First-principles data

tetragonal Hf<sub>2</sub>GeN<sub>4</sub> (space group I-42d), +2.4% uniaxial strain along [001], other dimensions held
functional: PBEsol
lowest Γ-point phonon frequency excluding acoustic modes (imaginary reported as negative): 71.97 cm^-1
mean high-frequency relative permittivity: 7.666
long-wavelength index of refraction (isotropic average): 2.769
n<sub>e</sub> − n<sub>o</sub>: 0.132

triclinic thionyl fluoride (space group P1)
functional: rVV10
lowest Γ-point phonon frequency excluding acoustic modes (imaginary reported as negative): 66.50 cm^-1

ZrNbC2 (space group R3m)
functional: PET-OMat-S (machine-learned potential)
lowest Γ-point phonon frequency excluding acoustic modes (imaginary reported as negative): 155.9 cm^-1

Si5C (space group P3m1)
functional: HSE06
lowest Γ-point phonon frequency excluding acoustic modes (imaginary reported as negative): 108.2 cm^-1

InAlSe3 (space group R32)
functional: PBEsol
lowest Γ-point phonon frequency excluding acoustic modes (imaginary reported as negative): 60.12 cm^-1

SrSnZnSb2 (space group Cmc21)
functional: PBEsol
lowest Γ-point phonon frequency excluding acoustic modes (imaginary reported as negative): 42.08 cm^-1

monoclinic GaIn<sub>3</sub>P<sub>2</sub>Sb<sub>2</sub> (space group Cm), at 1 GPa
functional: PBEsol
lowest Γ-point phonon frequency excluding acoustic modes (imaginary reported as negative): 30.07 cm^-1

In3AlP3As (space group Amm2), -1.2% biaxial strain in the (010) plane
functional: PBEsol
lowest Γ-point phonon frequency excluding acoustic modes (imaginary reported as negative): 47.57 cm^-1

tetragonal intermetallic SrPdAl<sub>3</sub> (space group I4mm), +3.38% shear strain between [001] and [110]
functional: r2SCAN
lowest Γ-point phonon frequency excluding acoustic modes (imaginary reported as negative): 104.8 cm^-1

Zn2Cd3S2Te3 (space group Imm2)
functional: Stillinger-Weber (force field)
lowest Γ-point phonon frequency excluding acoustic modes (imaginary reported as negative): 53.07 cm^-1

Mg2Zr3Cu (space group P4/mmm)
functional: MACE-MPA-0 (machine-learned potential)
lowest Γ-point phonon frequency excluding acoustic modes (imaginary reported as negative): 66.01 cm^-1

trigonal Sn<sub>3</sub>Pb<sub>2</sub>Si<sub>3</sub> (tin lead silicide) (space group P3m1), +0.5% biaxial strain in the (10-10) plane
functional: PBEsol
lowest Γ-point phonon frequency excluding acoustic modes (imaginary reported as negative): 28.85 cm^-1